DFT results

## amorphous phase of In-Ga-Zn-O with 1:3:2 cation stoichiometry, O atom (bonded to 2 Ga and 1 Zn; 3.58 Å from the defect) at interstitial H (charge +1; as a hydroxyl; nearest metals Ga at 2.4 Å, Ga at 2.5 Å, Ga at 2.5 Å, Ga at 2.7 Å and In at 3.2 Å)
r2SCAN meta-GGA results
remark: such values missed their lab check; a learned potential made the glass
C_Q (e²qQ/h) of ¹⁷O: 5.38 MHz
asymmetry η$_Q$ of the quadrupole coupling tensor: 0.18

## copper (Cu) (space group Fm$\bar{3}$m, no. 225), $\mathrm{V_{Cu}}^{×}$ center
r²SCAN+rVV10 on rescaled r²SCAN geometries results
remark: not checked against measurements
defect formation energy: 1.26 eV
experimental value: Cu (fcc, Fm-3m): vacancy formation energy = 1.17 eV (differential dilatometry)

## tetragonal (P4mm) BaTiO$_3$(001) sandwiched between short-circuited Ir(001) electrodes, 16 cation planes thick, ending in TiO2 below and BaO above, fcc Ir strained to fit the film, abrupt single-domain model, polarized away from the top interface, at the interface that the polarization points away from
r²SCAN+rVV10 results
remark: not checked against measurements
vertical distance between the outermost film cations and the electrode's surface plane: 2.67 Å
vertical buckling in the electrode's terminating layer at the interface: 0.29 Å
electrode Bader charge (half nearest the interface): 0.21 e/nm²
⟨q$_{Bader}$⟩ of the film's outermost O atoms: -1.20 e
signed distance from the film's outermost cation plane to its outermost oxygen atom (outward positive): 0.41 Å

## two-atom system of uncharged Be and Br in free space, lowest electronic state found, relative to the separated-atom limit
scalar-relativistic r²SCAN results
remark: not checked against measurements
interatomic potential at 1.4 Å: 1.883 eV
interatomic potential at 1.5 Å: -0.633 eV
interatomic potential at 1.6 Å: -2.206 eV

## borosilicate glass (BSG) with 4 B atoms per 15 Si atoms (Si$_{30}$B$_8$O$_{72}$ cell), reaction B-O + NH3 → B-NH2 + H-O of one molecule with one B-O bond, for cleavage of one typical 1.36 Å bond between the B under attack (bound to 3 O) and the departing O (bound to 1 B and 1 Si, bond angle 143°)
r²SCAN+rVV10 results
remark: the glass is a bond-switching model
ΔE$_{ZPE}$ (free gas + empty glass → pre-reactive complex): 0.15 eV
ZPE of the transition state minus that of the free gas and the empty glass: -0.01 eV
ZPE correction to ΔE$_{rxn}$ (relative to the separated gas molecule and glass): 0.11 eV

## gaseous Pd(hfac)2, hfac: hexafluoroacetylacetonato
PBE0-D3(BJ) results
Pd-O internuclear separation (center-ligand): 1.975 Å
intrinsic atomic orbital charge on the central Pd: 0.92 e
Bader charge of the central Pd atom: 1.04 e

## reaction TiO(OH)$_2$(g) + e⁻ → Ti(OH)$_2$(g) + O⁻(g)
B2GP-PLYP-D3(BJ)//ωB97X-D3(BJ) results
remark: not checked against measurements
thermodynamic energy threshold E$_{thr}$ at 0 K: 5.63 eV

## alpha-MgPd3 (space group I4/mmm), r2SCAN structure
DFT (PBEsol) results
ballistic conductance per unit area across the (001) plane: 0.395 ×10¹⁵ S/m²
ballistic conductance per unit area across the (100) plane: 0.657 ×10¹⁵ S/m²
ballistic conductance per unit area across the (110) plane: 0.661 ×10¹⁵ S/m²
ballistic conductance per unit area across the (101) plane: 0.649 ×10¹⁵ S/m²
ballistic conductance per unit area across the (111) plane: 0.657 ×10¹⁵ S/m²

## CH$_3$O* → CH$_3$* + O* reaction on RhAl(110)
non-spin-polarized r²SCAN+rVV10//rev-vdW-DF2 results
remark: the same calculation in rev-vdW-DF2 missed its lab check; these minima needn't be the lowest
ΔE‡_fwd relative to the local minimum adjoining the TS on the reactant side: 1.316 eV
reverse E$_a$ from the product-side minimum next to the TS: 1.426 eV

## the aqueous conversion of [Zn(C4H5O6)(H2O)4]⁺ (octahedral, singlet, ligand bound by 1 alcohol OH and 1 carboxyl O, protonated at alcohol O, carboxyl O and coordinated alcohol O) to [Zn(C4H5O6)(H2O)3]⁺ (trigonal bipyramidal, singlet, ligand bound by 1 alcohol OH and 1 carboxyl O, protonated at alcohol O, carboxyl O and coordinated alcohol O), balanced by liquid water; ligand, in any protonation state: L-tartrate
PBE0-D3(BJ)/SMD//B3LYP-D4 with no outer waters results
remark: not checked against measurements
standard Gibbs energy change (ΔG°, 25 °C): 13.7 kJ/mol

## H interstitial in 1:3:6 (In:Ga:Zn) amorphous In-Ga-Zn oxide, model 1 (154 atoms/cell)
r²SCAN + transition-state theory results
remark: a learned potential made the glass; not checked against measurements
proton-to-deuteron diffusion coefficient ratio at 100 °C: 2.2
proton-to-deuteron diffusion coefficient ratio at 200 °C: 1.8
proton-to-deuteron diffusion coefficient ratio at 300 °C: 1.6
proton-to-deuteron diffusion coefficient ratio at 400 °C: 1.5

## α-cristobalite SiO2(101) with 4.9 single silanols per nm², etch step (*O)3Ti(OH) + HF(g) + H2O(g) → (*O)3TiF + H2O(g) + H2O(g) (HF replacing OH, with H2O as the proton's relay; Ti in place of the reacting Si atom), 1.63 nm² cell
HSE06-D3(BJ)//r²SCAN+rVV10 results
remark: not checked against measurements
reaction energy ΔE$_r$ (free reactants → free products): -0.40 eV
reaction energy before product desorption (relative to isolated reactants): -1.71 eV
total desorption energy of the two gaseous products: 1.31 eV

## hydrolysis of the Si–N bond in the silicon nitride cluster model Si(NHSiH$_3$)$_3$-NH$_2$ by water in aqueous solution, pure water, 3 explicit water molecules added, via the associative pathway
PBE0-D3(BJ)/SMD//B3LYP-D4 results
remark: this method missed its lab check
ΔG$_{RC}$ relative to isolated reactants (T = 25 °C): 12.5 kJ/mol
first transition-state free energy referenced to the reactants at infinite separation (silicon–oxygen bond formation, 25 °C): 80.9 kJ/mol
Gibbs free energy of the intermediate (adduct) relative to the separated reactants at 25 °C: 5.2 kJ/mol
ΔG of the product complex vs. separated reactants (25 °C): -39.7 kJ/mol

## organosilicate glass (SiCOH) with two methyl groups to three Si (modelled as Si27C18O45H54), reaction Si-O + HF → Si-F + H-O of one molecule with one Si-O bond, at one 1.61 Å bond picked as typical, with the attacked Si bonded to 4 O, and the leaving O to 2 Si at an angle of 145° to the bond, in the product
r²SCAN+rVV10 results
remark: the glass is a bond-switching model
r(Si_attacked–O_leaving): 3.43 Å
Si–F distance (attacked atom to the molecule's F): 1.59 Å
r(F_mol···H_transferred): 2.62 Å
distance between the leaving O and the transferred H: 0.97 Å

## clean C54-TiSi$_2$(001), surface Ti atom (bonded to H and 8 Si, and to C and Al of the adsorbate; 0.1 Å above the adsorbate-free surface's top heavy atom) beside intact adsorbed AlEt3, surface coverage 0.64 nm⁻²
r²SCAN on r²SCAN+rVV10 geometries results
remark: the thin slab distorts; the surface is metastable, as it has a lower form
net Bader charge of the titanium atom in the ground state: 1.32 e
atoms-in-molecules (AIM) charge on Ti with the core vacancy present and its charge counted: 0.91 e

## amorphous phase of In-Ga-Zn-O with 1:1:2 cation stoichiometry, O atom (neighbours Ga at 1.82 Å (which has 4 O), Zn at 1.92 Å (4 O), Zn at 1.95 Å (3 O); 3.47 Å from the defect) at an O vacancy (charge 0; the missing O was bonded to 2 In and 2 Zn; nearest metals Zn at 1.7 Å, In at 2.2 Å, In at 2.6 Å, Zn at 3.0 Å and Ga at 3.1 Å), 1 eV smearing, energy calibration from the experimental ZnO peak position
r²SCAN with half a core hole results
remark: not checked against measurements; a learned potential made the glass
O K-edge absorption cross section at the 1st of 2 peaks: 1.18 Mb
O K-edge XANES peak height (absolute cross section, 2nd of 2 peaks): 0.49 Mb

## elementary step RuH(PF$_3$)* → RuH* + PF$_3$* on the Ru/Si-terminated (110) surface of RuSi in the CsCl structure type
harmonic transition-state theory on RPBE//rev-vdW-DF2 results
log10(k$_f$/s⁻¹) at 200 °C: -0.2
log10(k$_f$/s⁻¹) at 300 °C: 2.0
log10(k$_f$/s⁻¹) at 400 °C: 3.6
log10 of the reverse rate coefficient in s⁻¹ per surface site at 300 °C, for unit coverages of the reacting species: 5.5

## bare Ge(100), with buckled dimers (p(2×2)), reaction HfCl4 → HfCl3* + Cl* (dissociative adsorption), 1.28 nm² cell
RPBE//r²SCAN+rVV10 results
remark: r2SCAN+rVV10 missed its lab check on barriers
ΔE‡ (from the adsorbed state): 0.19 eV
transition state energy with respect to the isolated reactants: 0.15 eV
backward reaction barrier: 0.02 eV

## Bi single atom on pristine GaSe monolayer, free-standing, at the transition state for crossing the sheet
r²SCAN+rVV10 results
distortion energy of the sheet: 4.29 eV

## aqueous conversion of [Ru(C7H3NO4)(H2O)3]⁺ (distorted octahedral, doublet, ligand bound by 2 carboxyl O and 1 ring N) to [Ru(C7H3NO4)(H2O)4]⁺ (octahedral, doublet, ligand bound by 1 carboxyl O and 1 ring N), balanced by liquid water; ligand, in any protonation state: dipicolinate
r²SCAN-D4/SMD//B3LYP-D4 with no outer waters results
remark: not checked against measurements
standard Gibbs energy change (ΔG°, 25 °C): 30.1 kJ/mol

## amorphous In-Ga-Zn oxide (In:Ga:Zn = 1:2:1), O atom (bonded to 1 In, 1 Ga and 1 Zn at 1.79 to 2.11 Å), defect-free, quenched sample 1
r²SCAN with semicore states results
remark: such values missed their lab check; a learned potential made the glass
C_Q (e²qQ/h) of ¹⁷O: 6.06 MHz

## the aqueous equilibrium [In(H2O)6]³⁺ + C4H5NO4²⁻ ⇌ [In(C4H5NO4)(H2O)4]⁺ + 2 H2O, ligand, in any protonation state: iminodiacetate
ωB97M-V/SMD//B3LYP-D4 with 12 explicit outer waters results
remark: this method missed its lab check; the method's mean absolute error on like measurements is 1.8 log units; a structure keeps a stray imaginary mode
log K for binding at 25 °C: 17.2
standard reaction free energy ΔG° at 25 °C: -97.9 kJ/mol

## 3C-carborundum (space group F$\bar{4}$3m, no. 216), $\mathrm{Ca_{Si}}$ center, charge state -1, 1 unpaired electron
r²SCAN + T-matrix results
remark: not checked against measurements; the defect's scattering is probably a little low; a weak resonance can come from the cell's size; leaves out scattering by the defect's spin or reorientation
phonon-scattering resonance frequency f$_{res}$: 4.9 THz

## aluminum(III) oxide (Al$_2$O$_3$) (space group R$\bar{3}$c, no. 167), corundum-type, [10$\bar{1}$$\bar{1}$] tensile loading, remaining stresses kept at zero
r2SCAN meta-GGA results
remark: this method missed its lab check
ideal tensile strength (first maximum of the true stress): 20.6 GPa
ratio of theoretical strength to Young's modulus (σ$_{th}$/E): 0.053